Computed values

rock-salt lead selenide(110) surface [Fm3̄m] (t_film = 8.7 Å) was studied in DFT (LDA), where its mean distance to the nearest neighbour equals 2.825 Å, its distance between the film's outermost nuclei equals 6.262 Å and its shortest distance between two atoms equals 2.821 Å. Within DFT-PBE, a 2D sheet of Hf2 Pt2 S1 Se3 Te4 (remark: doubtful: the cells may differ in a second way, such as a distortion that only some of them made, so their differences needn't come from the stated change) is found to have a height between the outermost atoms of 3.514 Å. A neutral oxygen vacancy defect (site 1 of 4) in Ge1 O8 Sn3 [Pmmm] (24-atom simulation cell) was studied in DFT-PBEsol, where its theoretical widest gap near the Fermi level equals 0.552 eV and its theoretical gap between filled and empty levels equals 0.552 eV. Within DFT-PBE, Mo1 N1 Ti1(100) surface [I4̄m2] (t_film = 4.2 Å) is found to have a theoretical band gap of 0.0 eV. Sn2PbS2Se [Cmcm] was studied in DFT-PBEsol, where its volume equals 25 Å³ per atom. Within DFT-PBEsol, zinc-blende boron antimonide is found to have a shear modulus (Hill average) of 86.97 GPa, a Young's modulus (Hill average) of 204.8 GPa, an elastic constant C11 of 193.6 GPa, an elastic constant C12 of 61.99 GPa, an elastic constant C44 of 104.8 GPa and a Poisson's ratio (Hill average) of 0.177. Within MACE-MPA-0+D3(BJ) (machine-learned potential), a neutral tungsten vacancy defect in Mo1 S2 Te2 W1 [P6̄m2] (24-atom supercell, -0.75% in-plane biaxial strain, (0001)-oriented in the ordered crystal's frame, pure-element reservoirs) is found to have a formation energy of 3.9 eV. Within MACE-MPA-0 (machine-learned potential), a neutral Li interstitial in LiO [P-62m] (36-atom cell, Li-rich) is found to have a formation energy of -0.7 eV. A tin-on-aluminum substitution in Al1 Mg1 O4 Sc1 [R3m] (+0.5% biaxial strain in the (0001) plane (indexed on the ordered cell), 1 in 4) was studied in PBE0 (remark: doubtful), where its net spin moment of the cell equals 0.500 μB and its largest spin moment on one atom equals 0.143 μB. Hg5 S1 Te4 [Imm2] was studied in DFT-PBEsol, where its volume equals 33 Å³ per atom. Within DFT (LDA), a carbon-on-nitrogen substitution (site 1 of 2) in boron nitride [P6̄m2] (1 of 18 replaced) (remark: doubtful) is found to have a net spin moment of the cell of 1 μB. A niobium-on-tungsten substitution (site 2 of 3) in Mo1 Si4 W1 [P2] (1 of 6 replaced) was studied in PET-OMAD-S (machine-learned potential), where its substitution energy equals -0.7 eV.